Compound  System  Method  Remark  Zero-point correction to the co-adsorption energy of both molecules before reaction [eV]
α-cristobalite SiO2(101) with 4.9 Q3 silanols per nm²  etch step (*NH)3SiF + HF(g) + HF(g) → (*NH)2SiF2 + *NH2 + HF(g) (HF breaking the Si-N back bond, with a second HF as the proton's relay; NH in place of three of the site's O neighbours), cell area 1.63 nm²  r2SCAN+rVV10  a proton is already shared or passed in the adsorbed state  0.17